Simulation summary

crystal	case	theory	remark	ΔHf of the defect, charge state 0 [eV]	ΔHf of the defect, charge state -1 [eV]
glassy Al2HfO5	lutetium substitutional on hafnium, site-averaged, EF at VBM, referenced to hcp Lu and hcp Hf	DFT (r2SCAN)	the same calculation in HSE06 failed its lab check; a learned potential made the glass	2.34	2.62